Simulation summary

We ran DFT (PBEsol) on SrTiV2O8 (space group P-3m1) (P-3m1 symmetry prior to optimization) and found that its atomic volume is 14.5 Å³ per atom. We ran DFT (LDA) on BaCo2Ge (space group P63/mmc) and found that its net magnetic moment μ is 0.51 μ_B/atom. When Zn2SiO4 (zinc silicate) (space group I-42d) (-1% uniaxial strain parallel to [001]) is calculated with DFT (LDA), the CBM effective mass is 0.34 m₀. We ran DFT (r2SCAN) on Cd6S5Te (space group R3) (-0.5% uniaxial strain along [1-100]) and found that its CBM effective mass is 0.14 m₀. When Zr3NbMg2C2 (space group P3m1) is calculated with HSE12, the atomic volume is 18.1 Å³ per atom. When C6HBr2N3O6 (space group C2) is calculated with DFT (LDA) (remark: doubtful: it includes the strain energy of another functional's geometry), the formation enthalpy is -0.21 eV atom⁻¹. We ran r²SCAN+D3(BJ) on SnPt3S4Se4 (space group P3m1) and found that its atomic volume is 21.1 Å³ per atom. We ran DFT (r2SCAN) on GeBi2S2Te2 (space group Imm2) (at 4 GPa) and found that its atomic volume is 27.8 Å³ per atom.